Calculated properties

crystal  symmetry  system  method  remark  result
HfTiN2  R-3m  (10-14) surface  DFT-r2SCAN  on (10−14), C next to Hf, N and Ti, O to Hf  barrier to splitting adsorbed CO in r2SCAN 0.70 eV; energy of CO's fragments side by side in r2SCAN -0.35 eV; transition-state energy for splitting CO in r2SCAN -0.268 eV
(20-1)-oriented monoclinic Hf2NiGa3 surface  #8  -  DFT-r2SCAN  on the first side of (20−1), C next to Ga, Hf and Ni, O to Hf  barrier to splitting adsorbed CO in r2SCAN 1.32 eV; transition-state energy for splitting CO in r2SCAN -0.881 eV